Simulation summary

- Rh(111)/BaO-terminated BaTiO3(001) stack: r2SCAN+rVV10 with HSE06 band edges electron injection barrier 2.33 eV
- R-3m RbNdS2(10-11) on Pnma Sb2Se3(101): r2SCAN+rVV10 with HSE06 band edges (remark: 4f levels left out) valence band offset Ev(RbNdS2) − Ev(Sb2Se3) -0.739 eV, conduction band offset Ec(RbNdS2) − Ec(Sb2Se3) 0.995 eV
- Fd-3m LaMg2(111) on Cmcm Ta3N5(001): r2SCAN+rVV10 shortest interatomic distance across the interface 2.19 angstrom, potential step due to the interface dipole 0.00399 eV
- BaTe(100) with a HoHg(100) overlayer: r2SCAN+rVV10 with HSE06 band edges (remark: this method failed a lab check: a barrier's change between two metals on one substrate; 4f levels left out) electron injection barrier 0.0673 eV, hole injection barrier 1.98 eV
- TiN(001) on Sc2Si2O7(110) (thortveitite structure): r2SCAN+rVV10 with HSE06 band edges electron injection barrier 1.40 eV
- MoSi2-type FeAl2: r²SCAN magnetic moment 0.0 μB/atom
- Fm-3m Co2MnSi(110) on Fd-3m MgAl2O4(110): r2SCAN+rVV10 (remark: this method failed a lab check: work of separation) work of separation 1.49 J m-2
- Cmme Pb2OClF(001) on P63mc BeO(10-10): r2SCAN+rVV10 work of separation 0.758 J m-2, shortest interatomic distance across the interface 1.59 angstrom, potential step due to the interface dipole -0.303 eV
- LaCu2(10-11)/LaS(100): r2SCAN+rVV10 work of separation 1.41 J m-2, shortest interatomic distance across the interface 2.35 angstrom, interfacial contact potential 1.13 eV
- R-3m CuGaO2(01-12) on C2/c Ba2ZnO3(001): r2SCAN+rVV10 with HSE06 band edges valence band offset Ev(CuGaO2) − Ev(Ba2ZnO3) 0.711 eV, conduction band offset Ec(CuGaO2) − Ec(Ba2ZnO3) -1.32 eV
- P4/nmm LaOF(001) on Pa-3 RuSe2(100): r2SCAN+rVV10 with HSE06 band edges valence band offset Ev(LaOF) − Ev(RuSe2) -2.08 eV, conduction band offset Ec(LaOF) − Ec(RuSe2) 3.09 eV
- Pm-3n W(100) on Cmcm MgTi2O5(110): r2SCAN+rVV10 with HSE06 band edges (remark: this method failed a lab check: a barrier's change between two metals on one substrate) electron injection barrier 0.514 eV, hole injection barrier 3.94 eV